Calculated properties

With BEEF-vdW, we obtain for PdNi2AuIn6 in Pm a D(E) averaged from about 0.4 eV below to about 0.4 eV above E_F of 0.285 states/eV per atom.

With PET-OMat-S (machine-learned potential), we obtain for Cd2Li2RbCsTe4 in No. 21 a ΔH_f of -0.90 eV atom⁻¹.

Calculations on a TaHf2C2N(11-20) slab in No. 156 (film thickness 6.4 Å) with r²SCAN+SOC yield a D(E) averaged from about 0.2 eV below to about 0.2 eV above E_F of 0.409 states/eV per atom.

Calculations on a Ge2STe(110) slab in No. 11 (film thickness 9.9 Å) with HSE06 yield an average nearest-neighbor distance of 2.505 Å, a separation of the film's two opposite outermost atomic planes of 10.05 Å and a min. internuclear distance of 2.325 Å.

Calculations on the (110) facet of TiW8 intermetallic in No. 139 (film thickness 13.4 Å) with r²SCAN+rVV10 yield a workfunction of 4.98 eV.

With SG4, we obtain for a (001) slab of lead telluride Pb8Te (ca. 10 Å thick, outermost lead exchanged for tin) a calculated E_gap of 0.00 eV.

With HSE06, we obtain for an Ir substitutional on Fe in CuAl2-type iron distannide (1 out of 8) (remark: not the ground state) a D(E) averaged from about 0.4 eV below to about 0.4 eV above E_F of 0.311 states/eV per atom, a degree of spin polarisation around E_F of 4.86 %, a total spin magnetic moment of the cell of 17.36 Bohr magnetons and a maximum site-projected spin moment of 2.969 Bohr magnetons.

With PET-OMat-S (machine-learned potential), we obtain for a Cd substitutional on Mg in MgLaCuGa2 intermetallic in No. 119 (1 out of 5) an energy of substitution of 0.00 eV.

Calculations on the calcium copper oxide CaCu2O4 in No. 53 with HSE06 yield a calculated widest gap in the density of states around E_F of 2.554 eV and a calculated gap between the highest occupied and lowest unoccupied levels of 2.554 eV.

Calculations on the (010) facet of rubidium silver niobium sulfide Rb2AgNbS4 in No. 70 (film thickness 13.5 Å) with rev-vdW-DF2 yield an E_vac − E_VBM of 4.95 eV.

Calculations on the (010) surface of FeAsSe in P21/c (14.5 Å film) with WC (remark: doubtful: it includes the strain energy of another functional's geometry) yield an E_surf of 1.29 J m⁻².

With PBEsol, we obtain for Pt substituting for Co in Zr2Co3Al in P63/mmc (5.56% Pt) (remark: doubtful: the average over energy may be far from the value at the Fermi level itself, and can even change the other way) a D(E) averaged from about 0.4 eV below to about 0.4 eV above E_F of 0.962 states/eV per atom.

Calculations on the (001) facet of YAP (yttrium orthoaluminate) (film thickness 7.7 Å) with r2SCAN yield an E_vac − E_VBM of 6.51 eV.

With PBEsol, we obtain for a NiRhYB2C(100) slab in No. 119 (film thickness 3.6 Å) a workfunction of 4.17 eV.

Calculations on stannite-type copper cadmium tin selenide with HISS yield a calculated gap between the highest occupied and lowest unoccupied levels of 1.217 eV.

Calculations on a Ta substitutional on Ga in zinc-blende gallium antimonide in No. 216 (doped with 12.5% tantalum) with r2SCAN yield an a-axis length of 6.178 Å, an average of the 4 shortest interatomic distances from the doping site of 2.722 Å and a volume change per atom of 2.274 %.

With MACE-MPA-0 (machine-learned potential), we obtain for Pd substituting for Si (site 2 of 3) in breyite (CaSiO3) in P-1 (1 in 6) an energy of substitution of 9.49 eV.

Calculations on the (001) facet of MoAl2 intermetallic in No. 63 (film thickness 9.2 Å) with HSE06 yield a D(E) averaged from about 0.2 eV below to about 0.2 eV above E_F of 0.507 states/eV per atom.

With OFR2, we obtain for the (110) facet of NbRhAl2 intermetallic in No. 123 (film thickness 10.4 Å) a D(E) averaged from about 0.2 eV below to about 0.2 eV above E_F of 0.569 states/eV per atom.

Calculations on Cu4Zr2Te5S in Cm with HSE06 yield a calculated E_gap of 0.66 eV.

Calculations on Zr2TiMoZn2 in Cmmm with r²SCAN+SOC yield a D(E) averaged from about 0.4 eV below to about 0.4 eV above E_F of 0.805 states/eV per atom and a mixing energy relative to Ti3MoZn2 and Zr3MoZn2 in the Cmmm structure of -1.966 meV atom⁻¹.

With r²SCAN+SOC, we obtain for a Ge substitutional on Sb in A15 V3Sb (1 out of 8) (remark: doubtful: it includes the strain energy of another functional's geometry) an energy of substitution of -0.38 eV.

With PBEsol, we obtain for the (100) facet of barium lead fluoride Ba2PbF6 in No. 71 (film thickness 6.4 Å) an E_vac − E_VBM of 5.72 eV.

With PBEsol, we obtain for hafnium germanate (HfGeO4) in No. 18 a static dielectric constant of 19.8.

Calculations on the (110) surface of Ti2NbIn in Fm-3m (4.6 Å film) with HSE06 yield a calculated E_gap of 0.00 eV.

With PBEsol, we obtain for a K substitutional on Ca in cesium calcium phosphide CsCaP in No. 129 (1 out of 8) a total spin magnetic moment of the cell of 1 Bohr magnetons and a maximum site-projected spin moment of 0.149 Bohr magnetons.

Calculations on Ge substituting for In in wolframite-type InVO4 in P2/c (1 in 4) with PBE0 yield a calculated widest gap in the density of states around E_F of 3.485 eV, a calculated gap between the highest occupied and lowest unoccupied levels of 3.485 eV, a total spin magnetic moment of the cell of 1 Bohr magnetons and a maximum site-projected spin moment of 0.833 Bohr magnetons.

Calculations on the calcium ruthenium oxide Ca4RuO6 in No. 167 with optB88-vdW yield a magnetic moment per atom of 0.18 μ_B/atom.

Calculations on a neutral F vacancy in AsOF in No. 33 (supercell size: 24 atoms, reference: pure elements) with r²SCAN+D3(BJ)-ATM (remark: doubtful: it includes the strain energy of another functional's geometry) yield an E_form of 4.28 eV.

With PBEsol, we obtain for the (100) facet of MoRu2Ni intermetallic in No. 44 (film thickness 8.1 Å) a D(E) averaged from about 0.2 eV below to about 0.2 eV above E_F of 1.235 states/eV per atom.

Calculations on the (10-10) surface of La2AsTe in R-3m (11.4 Å film) with HSE06 yield a workfunction of 3.32 eV.

With SevenNet-0 (machine-learned potential), we obtain for a S substitutional on F in cubic perovskite cesium strontium fluoride (1 out of 21) an energy of substitution of 5.11 eV.